First-principles data

With r2SCAN on r2SCAN+rVV10 geometries, we obtain for a surface Ge atom (bonded to H, Si and Ge, and to Mo of the adsorbate; 1.4 Å below the adsorbate-free surface's top heavy atom) beside reacted MoF6 (split into F5Mo (on Ge) and F (on Si)) on OH/H-terminated Si0.5Ge0.5(100) (OH on Si and H on Ge of each dimer, alternating sides along the row) (coverage 0.82 per nm²) (remark: one random arrangement of the alloy; other products may be lower) a Bader charge on Ge in the ground state of 0.29 e.
Calculations on a surface Ge atom (bonded to H and 2 Ge, and to O of the adsorbate; level with the adsorbate-free surface's top heavy atom) beside reacted MoO2Cl2 (inserted into a surface Ge-Ge bond) on Ge(100)-(2×1) with two H atoms per dimer, one at each end (coverage 0.78 per nm²) with r2SCAN on r2SCAN+rVV10 geometries (remark: other products may be lower) yield a Bader charge on Ge in the ground state of 0.84 e and a Bader charge on core-ionised Ge, counting the hole's positive charge of 0.74 e.